DFT results

| formula | case | theory | remark | work function shift ΔΦ on coating (vacuum-level step, excluding band bending) [eV] |
|---|---|---|---|---|
| clean (101) facet of anatase-phase TiO₂ | ordered monolayer of the amine C6H7N (R-NH2 → RNH2*, R = phenyl), molecular coverage 2.58 nm⁻², 1 per periodic cell | rev-vdW-DF2 | this kind of calculation missed its lab check; such changes were mostly too negative | -1.48 |